Simulation summary

According to r2SCAN+SOC, Sc4ZrAg5 (P4/mmm) has a volume of 20 Å3/atom.

At the PET-MAD-S 1.6 (machine-learned potential) level, ordered Hf₀.₅Zr₀.₂₅Ti₀.₂₅N (C2/m) (+3% biaxial strain in the (100) plane) shows a volume of 12 Å3/atom.